crystal & space group & expt. & theory & result \\
\hline
RaHBr & P4/nmm, tetragonal & - & r²SCAN+rVV10 shifted to the HSE06 gap & n_o(589 nm) 1.95; RI at 589 nm (along c) 1.94 \\
C8H7BrO4 & P2_1/c, monoclinic & - & r²SCAN+rVV10 shifted to the HSE06 gap & index of refraction at 589 nm for light polarized 35° from the c-axis 1.59; index of refraction at 589 nm along a principal axis tilted 45° from a 2.00; refractive index for 589 nm light polarised parallel to the b-axis 2.28 \\
BaHgCr2O8 & R-3 & - & r²SCAN shifted to the HSE06 gap & n_o(589 nm) 2.28; RI at 589 nm (along c) 2.23 \\
C14H13N3O6 & P21 & - & r²SCAN+rVV10 shifted to the HSE06 gap & index of refraction at 589 nm along a principal axis tilted 28° from a 1.60; refractive index for 589 nm light polarised parallel to the b-axis 1.91; index of refraction at 589 nm for light polarized 43° from the c-axis 1.97 \\
Rb3Dy2TmTe6 & C2/m, monoclinic & - & r²SCAN+rVV10 shifted to the HSE06 gap & refractive index along c* at a wavelength of 589 nm 2.56; refractive index for 589 nm light polarised parallel to the b-axis 2.82; n (E ∥ a, λ = 589 nm) 2.82 \\
Lu2Cu2O2SeS & P4mm, tetragonal & - & r²SCAN shifted to the HSE06 gap & n_o(589 nm) 2.81; RI at 589 nm (along c) 2.65 \\
Tl2HI2 & C2/m & - & r²SCAN shifted to the HSE06 gap + spin-orbit coupling & index of refraction at 589 nm for light polarized 4° from the c-axis 2.69; refractive index for 589 nm light polarised parallel to the b-axis 2.84; n (λ = 589 nm, E nearly ⊥ bc) 2.90 \\
hexagonal ZnTe & P6_3mc, hexagonal & ZnTe (zincblende, F-43m): refractive index 2.8 (at 1030 nm) & r²SCAN shifted to the HSE06 gap + spin-orbit coupling & n_o(589 nm) 2.99; RI at 589 nm (along c) 3.02 \\
Na2NpSbSe4 & P2/m, monoclinic & - & r²SCAN+rVV10 shifted to the HSE06 gap & refractive index at 589 nm for light polarized nearly perpendicular to the ab plane 2.84; index of refraction at 589 nm along a principal axis tilted 7° from a 3.18; refractive index for 589 nm light polarised parallel to the b-axis 3.59 \\
K3YBi2S6 & C2/m, monoclinic & - & r²SCAN shifted to the HSE06 gap + spin-orbit coupling & refractive index along c* at a wavelength of 589 nm 2.68; n (E ∥ a, λ = 589 nm) 3.11; refractive index for 589 nm light polarised parallel to the b-axis 3.11 \\
GdSb2O4I & P4/mmm, tetragonal & - & r²SCAN shifted to the HSE06 gap & n_o(589 nm) 3.05; RI at 589 nm (along c) 2.81 \\
Bi2O2(SO4) & C2/c & - & r²SCAN shifted to the HSE06 gap & RI (589 nm, ⊥ bc plane) 2.16; refractive index for 589 nm light polarised parallel to the b-axis 2.25; RI at 589 nm (along c) 2.25 \\
BiIn2Se4 & I4/m, tetragonal & - & r²SCAN+rVV10 shifted to the HSE06 gap & n_o(589 nm) 3.49; RI at 589 nm (along c) 2.83 \\
Mg3O(OH)4 & P-3m1, trigonal & - & r²SCAN+rVV10 shifted to the HSE06 gap & n_o(589 nm) 1.59; RI at 589 nm (along c) 1.62 \\
C3H6KNO5 & P21/c & - & r²SCAN+rVV10 shifted to the HSE06 gap & index of refraction at 589 nm for light polarized 11° from the c-axis 1.55; refractive index for 589 nm light polarised parallel to the b-axis 1.59; index of refraction at 589 nm along a principal axis tilted 26° from a 1.63 \\
Ba3Fe2NpO9 & P-3m1, trigonal & - & r²SCAN+U shifted to the HSE06 gap & n_o(589 nm) 2.29; RI at 589 nm (along c) 2.28 \\
MnAl2I6Br2 & C2/m, monoclinic & - & r²SCAN+U+rVV10 shifted to the HSE06 gap & index of refraction at 589 nm along a principal axis tilted 29° from a 1.97; refractive index for 589 nm light polarised parallel to the b-axis 1.98; index of refraction at 589 nm for light polarized 20° from the c-axis 2.05 \\
Sr2FeGaO5 & Cmc21 & - & r²SCAN+U shifted to the HSE06 gap & n (E ∥ a, λ = 589 nm) 2.05; refractive index for 589 nm light polarised parallel to the b-axis 2.00; RI at 589 nm (along c) 1.94 \\
Sr3MgRu2O9 & P-3m1, trigonal & - & r²SCAN shifted to the HSE06 gap & n_o(589 nm) 2.65; RI at 589 nm (along c) 2.75 \\
C19H12ClN3O & P-1 & - & r²SCAN+rVV10 shifted to the HSE06 gap & index of refraction at 589 nm for light polarized 24° from the c-axis 1.58; n (λ = 589 nm, E at 23° to b) 2.26; index of refraction at 589 nm along a principal axis tilted 36° from a 2.50 \\
C16H18Cl2N2O10Pd & P-1, triclinic & - & r²SCAN+rVV10 shifted to the HSE06 gap & n (λ = 589 nm, E at 41° to b) 1.60; index of refraction at 589 nm along a principal axis tilted 45° from a 1.82; index of refraction at 589 nm for light polarized 40° from the c-axis 1.87 \\
C14H13N3O & P2_1, monoclinic & - & r²SCAN+rVV10 shifted to the HSE06 gap & refractive index for 589 nm light polarised parallel to the b-axis 1.71; n (λ = 589 nm, E nearly ⊥ bc) 1.88; index of refraction at 589 nm for light polarized 3° from the c-axis 2.04 \\
schafarzikite (FeSb2O4) & - & - & r²SCAN+U shifted to the HSE06 gap & n_o(589 nm) 2.25; RI at 589 nm (along c) 2.28 \\
Ga2Se2S & I4_1md, tetragonal & - & r²SCAN+rVV10 shifted to the HSE06 gap & n_o(589 nm) 2.47; RI at 589 nm (along c) 2.45 \\
RbNaTiBr6 & P312, trigonal & - & r²SCAN+rVV10 shifted to the HSE06 gap & n_o(589 nm) 2.04; RI at 589 nm (along c) 2.03 \\
VCl5 & P-1, triclinic & - & r²SCAN+rVV10 shifted to the HSE06 gap & index of refraction at 589 nm for light polarized 47° from the c-axis 3.05; index of refraction at 589 nm for light polarized 51° from the c-axis 3.26; n (λ = 589 nm, E at 33° to b) 3.97 \\
Tl2TbHoSe4 & P2/m, monoclinic & - & r²SCAN+rVV10 shifted to the HSE06 gap & refractive index for 589 nm light polarised parallel to the b-axis 2.94; n (E ∥ a, λ = 589 nm) 2.94; refractive index along c* at a wavelength of 589 nm 3.06 \\
ZnSnP2 & P-4m2, tetragonal & - & r²SCAN shifted to the HSE06 gap & n_o(589 nm) 3.57; RI at 589 nm (along c) 3.66 \\
AgBiSeS & P63mc & - & r²SCAN+rVV10 shifted to the HSE06 gap & n_o(589 nm) 4.97; RI at 589 nm (along c) 4.19 \\
Ag2CuPt2O6 & C2/m, monoclinic & - & r²SCAN shifted to the HSE06 gap & refractive index at 589 nm for light polarized nearly perpendicular to the ab plane 2.33; refractive index for 589 nm light polarised parallel to the b-axis 2.51; index of refraction at 589 nm along a principal axis tilted 3° from a 2.57 \\
Mg2SiO4 & Cmc2_1, orthorhombic & Mg2SiO4 (forsterite): refractive index 1.65 (approximate mean index); Mg2SiO4 (forsterite, Pnma): refractive index 1.66 (at 589 nm) & r²SCAN shifted to the HSE06 gap & n (E ∥ a, λ = 589 nm) 1.74; refractive index for 589 nm light polarised parallel to the b-axis 1.73; RI at 589 nm (along c) 1.72 \\
BaYCl5 & C2/c, monoclinic & - & r²SCAN+rVV10 shifted to the HSE06 gap & index of refraction at 589 nm for light polarized 34° from the c-axis 1.75; refractive index for 589 nm light polarised parallel to the b-axis 1.78; index of refraction at 589 nm along a principal axis tilted 55° from a 1.80 \\